Task: estimate the r2SCAN result for Ca2Ag in Pnma.
Answer: theoretical density 3.42 g/cm3, energy above the convex hull of competing phases 11 meV/atom, cohesion energy 2.57 eV/atom and total DOS at the Fermi energy 0.70 per eV per atom

Q: What does r2SCAN give for MnCo3B2 in Fmm2?
A: The theoretical density is 7.90 g/cm3, the energy above the convex hull of competing phases is 20 meV/atom, the cohesion energy is 5.23 eV/atom and the total DOS at the Fermi energy is 0.51 per eV per atom.

Q: What does r2SCAN+U give for orthorhombic AlCrF<sub>5</sub> in Cmmm?
A: The theoretical density is 2.86 g/cm3 and the energy above the convex hull of competing phases is 84 meV/atom.

Task: estimate the PBE result for RbUS2 in R-3m.
Answer: theoretical density 5.77 g/cm3, energy above the convex hull of competing phases 10 meV/atom, cohesion energy 4.67 eV/atom and total DOS at the Fermi energy 1.01 per eV per atom

Task: estimate the r2SCAN result for triclinic Ta<sub>5</sub>Ni<sub>2</sub>Ge<sub>3</sub> in P1.
Answer: theoretical density 13.33 g/cm3, energy above the convex hull of competing phases 90 meV/atom, cohesion energy 6.40 eV/atom and total DOS at the Fermi energy 0.46 per eV per atom

Task: estimate the r2SCAN+rVV10 result for monoclinic Ga(NO<sub>2</sub>)(NO<sub>3</sub>)<sub>4</sub> in C2.
Answer: theoretical density 2.49 g/cm3, energy above the convex hull of competing phases -10 meV/atom and cohesion energy 3.81 eV/atom

Task: estimate the r2SCAN result for tetragonal PbZrO<sub>4</sub> in I4<sub>1</sub>/a.
Answer: theoretical density 8.24 g/cm3, energy above the convex hull of competing phases 47 meV/atom and cohesion energy 5.62 eV/atom

Q: What does r2SCAN+rVV10 give for orthorhombic Rb<sub>3</sub>VCl<sub>5</sub> in Cmcm?
A: The theoretical density is 3.00 g/cm3, the energy above the convex hull of competing phases is 51 meV/atom and the cohesion energy is 3.65 eV/atom.

Task: estimate the r2SCAN result for MnCrO4 in Cmcm.
Answer: theoretical density 3.88 g/cm3, energy above the convex hull of competing phases 121 meV/atom and cohesion energy 4.99 eV/atom

Q: What does PBE give for rhombohedral LiVF<sub>3</sub> in R3c?
A: The theoretical density is 3.38 g/cm3 and the cohesion energy is 4.73 eV/atom.

Task: estimate the PBE result for L12 TiIr<sub>3</sub>.
Answer: theoretical density 17.83 g/cm3, energy above the convex hull of competing phases -182 meV/atom, cohesion energy 7.54 eV/atom and total DOS at the Fermi energy 0.73 per eV per atom

Q: What does r2SCAN give for trigonal ZrNS in P-3m1?
A: The theoretical density is 4.78 g/cm3, the energy above the convex hull of competing phases is 209 meV/atom, the cohesion energy is 5.97 eV/atom and the total DOS at the Fermi energy is 0.03 per eV per atom.